DFT results

When the In primary knock-on atom (PKA) in indium(III) phosphide in F-43m (bonded to 4 P, 144-atom cell at 0 K, kicked about 3° off [-1-1-1], 68° from pointing at a bonded neighbour, on a line that passes 2.2 Å from the P atom 4.4 Å ahead, one trajectory after a recoil of 10.9 eV) is calculated with r²SCAN molecular dynamics (remark: may be off, as a trajectory didn't conserve energy well), the displacement of the primary knock-on atom from its lattice site at 7.84 fs is 0.33 Å, the displacement of the primary knock-on atom from its lattice site at 10.51 fs is 0.45 Å, the displacement of the primary knock-on atom from its lattice site at 15.94 fs is 0.67 Å, the displacement of the primary knock-on atom from its lattice site at 24.31 fs is 1.00 Å, the displacement of the primary knock-on atom from its lattice site at 33.02 fs is 1.34 Å and the displacement of the primary knock-on atom from its lattice site at 51.96 fs is 2.01 Å.

When the O primary knock-on atom (PKA) in IGZO (layered, Ga/Zn-ordered structure, axes b < a < c, bonded to 3 In and 1 Zn, 182-atom cell at 0 K, kicked about 3° off [100], 60° from pointing at a bonded neighbour, on a line that passes 0.9 Å from the In atom 3.9 Å ahead, one trajectory after a recoil of 14.3 eV) is calculated with r²SCAN molecular dynamics, the displacement of the primary knock-on atom from its lattice site at 2.57 fs is 0.34 Å, the displacement of the primary knock-on atom from its lattice site at 4.29 fs is 0.55 Å, the displacement of the primary knock-on atom from its lattice site at 6.02 fs is 0.77 Å, the displacement of the primary knock-on atom from its lattice site at 8.72 fs is 1.08 Å, the displacement of the primary knock-on atom from its lattice site at 12.56 fs is 1.50 Å and the displacement of the primary knock-on atom from its lattice site at 19.03 fs is 2.08 Å.

When a recoiling Al atom in AlSb in F-43m (bonded to 4 Sb, 144-atom cell at 0 K, kicked about 3° off [110], 38° from pointing at a bonded neighbour, on a line that passes 0.2 Å from the Al atom 4.4 Å ahead, one trajectory after a recoil of 11.9 eV) is calculated with r²SCAN molecular dynamics, the displacement of the primary knock-on atom from its lattice site at 36.68 fs is 2.59 Å, the displacement of the primary knock-on atom from its lattice site at 54.65 fs is 3.61 Å, the displacement of the primary knock-on atom from its lattice site at 82.2 fs is 4.73 Å, the displacement of the primary knock-on atom from its lattice site at 123.82 fs is 6.00 Å, the displacement of the primary knock-on atom from its lattice site at 182.05 fs is 5.86 Å and the displacement of the primary knock-on atom from its lattice site at 269.7 fs is 6.51 Å.

We ran r²SCAN molecular dynamics on a recoiling Ga atom in GaSb in F-43m (bonded to 4 Sb, 144-atom cell at 0 K, kicked along [-1 0.15 0.55], 46° from pointing at a bonded neighbour, on a line that passes 1.2 Å from the Sb atom 4.9 Å ahead, one trajectory after a recoil of 24.8 eV) and found that its displacement of the primary knock-on atom from its lattice site at 5.39 fs is 0.44 Å, its displacement of the primary knock-on atom from its lattice site at 8.16 fs is 0.67 Å, its displacement of the primary knock-on atom from its lattice site at 12.41 fs is 1.00 Å, its displacement of the primary knock-on atom from its lattice site at 18.32 fs is 1.45 Å, its displacement of the primary knock-on atom from its lattice site at 25.96 fs is 2.00 Å and its displacement of the primary knock-on atom from its lattice site at 38.46 fs is 2.88 Å.